{"formula": "gaseous Ni(SiCl3)Cl", "xc": "r²SCAN-D4//ωB97X-D3(BJ)", "energy of the triplet relative to the singlet [kJ/mol]": 41.4}